reaction of [Ga(C$_2$H$_4$NO$_2$)$_2$(H$_2$O)$_2$]⁺ with C$_2$H$_4$NO$_2$⁻ in water yielding dissolved [Ga(C$_2$H$_4$NO$_2$)$_3$] plus 2 H$_2$O, ligand, in any protonation state: glycinate by r2SCAN-D4/SMD//B3LYP-D4 with 12 explicit outer waters (remark: the same calculation in ωB97M-V/SMD missed its lab check; the method's mean absolute error on like measurements is 2.9 log units) => log10 of the binding constant at 25 °C 7.8
[Ti(H$_2$O)$_6$]³⁺(aq) + C$_2$O$_4$²⁻(aq) ⇌ [Ti(C$_2$O$_4$)(H$_2$O)$_4$]⁺(aq) + 2 H$_2$O, ligand, in any protonation state: oxalate by ωB97M-V/SMD//B3LYP-D4 with no outer waters (remark: this method missed its lab check; the method's mean absolute error on like measurements is 9.3 log units) => log10 of the binding constant at 25 °C 23.9, standard Gibbs energy of reaction at 25 °C -136.2 kJ/mol
Cd(H$_2$PO$_4$)(H$_2$O)$_5$+ + H$_2$PO$_4$- = Cd(H$_2$PO$_4$)$_2$(H$_2$O)$_4$ + H$_2$O (aqueous), ligand, in any protonation state: phosphate by ωB97M-V/C-PCM//B3LYP-D4 with no outer waters (remark: the same calculation in ωB97M-V/SMD missed its lab check) => log10 of the binding constant at 25 °C 10.3
solution equilibrium [Mn(H$_2$O)$_6$]^3+ + C$_6$H$_5$O$_7$^3- <=> [Mn(C$_6$H$_5$O$_7$)(H$_2$O)$_3$] + 3 H$_2$O (water as solvent), ligand, in any protonation state: citrate by LC-ωPBE-D3(BJ)/SMD//B3LYP-D4 with no outer waters (remark: the same calculation in ωB97M-V/SMD missed its lab check; the method's mean absolute error on like measurements is 10.4 log units) => log10 of the binding constant at 25 °C 46.2
aqueous-phase ligand exchange [Ag(C$_2$H$_2$N$_3$)(H$_2$O)] + C$_2$H$_2$N$_3$⁻ ⇌ [Ag(C$_2$H$_2$N$_3$)$_2$]⁻ + H$_2$O, ligand, in any protonation state: 1,2,4-triazole by DLPNO-CCSD(T)/CBS//B3LYP-D4 plus ωB97M-V/SMD solvation with no outer waters (remark: the same calculation in ωB97M-V/SMD missed its lab check; the method's mean absolute error on like measurements is 9.5 log units) => log10 of the binding constant at 25 °C 10.3
binding of C$_3$H$_2$O$_4$²⁻ to [Ru(C$_3$H$_2$O$_4$)(H$_2$O)$_4$] in water to give [Ru(C$_3$H$_2$O$_4$)$_2$(H$_2$O)$_2$]²⁻ and 2 H$_2$O, ligand, in any protonation state: malonate by ωB97M-V/SMD//B3LYP-D4 with no outer waters (remark: this method missed its lab check; the method's mean absolute error on like measurements is 9.3 log units) => log10 of the binding constant at 25 °C 11.2, standard Gibbs energy of reaction at 25 °C -64.2 kJ/mol
[Ti(H$_2$O)$_6$]³⁺(aq) + C$_3$H$_2$O$_4$²⁻(aq) ⇌ [Ti(C$_3$H$_2$O$_4$)(H$_2$O)$_4$]⁺(aq) + 2 H$_2$O, ligand, in any protonation state: malonate by ωB97M-V/SMD//B3LYP-D4 with no outer waters (remark: this method missed its lab check; the method's mean absolute error on like measurements is 9.3 log units) => log10 of the binding constant at 25 °C 24.7, standard Gibbs energy of reaction at 25 °C -141.0 kJ/mol
ligand substitution [Zn(H$_2$O)$_6$]²⁺ + C$_{10}$H$_8$N$_2$ ⇄ [Zn(C$_{10}$H$_8$N$_2$)(H$_2$O)$_4$]²⁺ + 2 H$_2$O in aqueous medium, ligand, in any protonation state: 2,2′-bipyridine by PBE0-D3(BJ)/SMD//B3LYP-D4 with 12 explicit outer waters (remark: the same calculation in ωB97M-V/SMD missed its lab check; the method's mean absolute error on like measurements is 3.3 log units) => log10 of the binding constant at 25 °C 9.8